DFT results

| Crystal | Symmetry | Theory | Remark | Result |
|---|---|---|---|---|
| Ti₄HfN₆ | Cmcm, orthorhombic | DFT-r2SCAN | - | enthalpy of formation -1.8 eV per atom |
| Au₄Ta₃Ti₆C₆ | R-3m, rhombohedral | DFT-r2SCAN | - | density ρ 11.14 g cm⁻³; energy relative to competing phases 3 meV per atom; cohesive energy of the solid 6.65 eV per atom; density of states at the Fermi level 0.40 per eV per atom |
| (013)-oriented ordered In₁.₅Al₀.₅F₃ surface | Immm, orthorhombic | DFT-r2SCAN | perhaps lowered by a distortion | E_surf 0.1 J m⁻² |
| Ga₆CdMg₁₆PbAg₈S₃₂ | P1, triclinic | r2SCANh | - | volume per atom 23 Å3/atom |
| ordered BiSe₀.₅S₁.₅ | Cmc2₁, orthorhombic | vdW-DF-cx | - | energy relative to competing phases 32 meV per atom |
| BaPdTe2 | Cmcm | DFT-HSE06 | - | calculated minimum vertical gap between the valence and conduction bands 0.47 eV; calculated SOC-corrected band gap 0.29 eV |
| GaLa₃C | Pnma, orthorhombic | DFT-r2SCAN | - | magnetization M 0.0 Bohr magnetons per atom |
| Li3Zr6O2 | P-3m1 | r2SCAN, with faces that a learned potential relaxed and DFT didn't | - | 5 nm particle formation energy from slabs optimized with a machine learning potential rather than DFT -0.853 eV per atom |